DFT results

compound & space group & case & theory & calculated band gap [eV] & lab value \\
\hline
PdCoHfSi2 & I-4m2, no. 119 & - & PBE & 0.00 & - \\
ordered Sc0.5Ga0.5N & C2/m, no. 12 & +3% biaxial strain in the (001) plane, other dimensions held & PBEsol & 1.03 & - \\
BaPd2PAs & P4/mmm & +3% biaxial strain in the (001) plane & PBEsol & 0.00 & - \\
K2Ag2SeTe & P4mm & +1% biaxial strain in the (001) plane & PBE & 0.65 & - \\
InGaPAs & P3m1 & +0.5% biaxial strain in the (11-20) plane & PBE & 0.31 & - \\
Na2S & Fm-3m, no. 225 & - & HSE06 & 3.68 & - \\
Pb2SnO4 & P42/mbc & at 2 GPa & PBE & 2.10 & - \\
ordered Mg0.75Zn0.25O & Cmmm, no. 65 & - & GW (G₀W₀@PBE) & 5.26 & - \\
Si2CGe & P-6m2, no. 187 & at 8 GPa & HSE06 & 0.00 & - \\
YN & P63/mmc & - & HSE06 & 1.69 & YN (Fm-3m): band gap 1.5 eV \\
PdPtCs4C4 & P-3m1, no. 164 & - & HSE06@PBE & 2.38 & - \\
ordered Na0.5Li0.5S & P6_3/mmc, no. 194 & -1.6% uniaxial strain along [1-100] & PBE & 0.80 & - \\